DFT results

crystal; space group; theory; result; expt.
orthorhombic lithium orthothiostannate (Li₄SnS₄); Pnma; DFT-r2SCAN; theoretical bandgap 2.87 eV; band gap = 3.54 eV (orthorhombic)
tetragonal Pt₄Ca₂GeAs₃; P-4m2; DFT-r2SCAN; "distance between the nearest platinum and arsenic atoms 2.44 Å; distance between the nearest platinum and germanium atoms 2.52 Å; distance between the nearest calcium and arsenic atoms 3.28 Å"; -